Calculated properties

Task: estimate the r²SCAN result for Ga2Ni6Zr3 [Im-3m].
Answer: intensity reflection coefficient at 450 nm 57 %, intensity reflection coefficient at 550 nm 62 %, intensity reflection coefficient at 633 nm 67 % and intensity reflection coefficient at 650 nm 67 %

Q: What does r2SCAN+rVV10 give for C11H23N3OS2 [P-1]?
A: The CBM effective mass is 6.10 m_0.

Task: estimate the r²SCAN result for Ir3Sr2 [Cmce].
Answer: D(E_F) with spin-orbit interaction 0.59 per eV per atom

Q: What does r²SCAN give for NbTiHf2C4 [P2/m]?
A: The 5d-projected local density of states at the Fermi level per eV per hafnium atom is 0.16, the 3d-projected local density of states at the Fermi level per eV per titanium atom is 0.32, the 4d-projected local density of states at the Fermi level per eV per niobium atom is 0.35 and the 2p-projected local density of states at the Fermi level per eV per carbon atom is 0.15.

Q: What does r²SCAN give for CaAgC2O6 [C2/c]?
A: The CBM effective mass is 11.00 m_0.

Task: estimate the r²SCAN result for Rh3BaSi2 [Imma].
Answer: plasma energy 3.78 eV, square root of the mean-square Fermi velocity 5.39 ×10⁵ m/s, ρ_0λ product 19.6 ×10⁻¹⁶ Ω m², minimum plasma energy ħω_p 2.39 eV, maximum plasma energy ħω_p 5.51 eV and resistivity scaling figure of merit ρλ for the best axis 9.51 ×10⁻¹⁶ Ω m²

Task: estimate the HSE result for SnHgLi2Se4 [I-42m].
Answer: computed E_g (direct) 1.78 eV, computed fundamental gap including spin–orbit effects 1.64 eV and computed direct gap E_g,dir with spin-orbit coupling included 1.64 eV
Measurements on SnHgLi2Se4 (Pmn21) find a band gap of 1.93 eV (single crystal).

Q: What does r²SCAN give for Nb4SrO11 [P6322]?
A: The Nb 4d orbital occupancy per atom is 2.4, the normalized first moment of the occupied Nb 4d projected density of states about the VBM is -3.63 eV, the O 2p orbital occupancy per atom is 4.9 and the normalized first moment of the occupied O 2p projected density of states about the VBM is -2.20 eV.

Q: What does r²SCAN give for V4FeRu5 [P4/mmm]?
A: The V 3d orbital occupancy per atom is 3.8, the band center ε_3d − E_F of occupied V states is -2.79 eV, the Fe 3d orbital occupancy per atom is 6.4, the band center ε_3d − E_F of occupied Fe states is -3.77 eV, the Ru 4d orbital occupancy per atom is 7.3 and the band center ε_4d − E_F of occupied Ru states is -3.44 eV.

Q: What does r²SCAN give for Mg2Ir2B [Immm]?
A: The D(E_F) with spin-orbit interaction is 0.23 per eV per atom and the atomization energy per atom with SOC is 5.03 eV atom⁻¹.

Task: estimate the r2SCAN+U result for U2YBa3O9 [Cm].
Answer: average volume per atom 17.0 Å³/atom

Task: estimate the r2SCAN shifted to the HSE06 gap result for Rb3CuCd2F9 [C2/m].
Answer: photon energy hν at the 1 per micron onset of direct absorption 4.83 eV, computed onset–gap separation (E_onset − E_gap) 0.79 eV, photon energy hν at the 10 per micron onset of direct absorption 6.48 eV, direct absorption coefficient at 589 nm 0.00 per μm and ideal solar cell efficiency η (thickness L = 0.5 μm, direct absorption) 0.0 %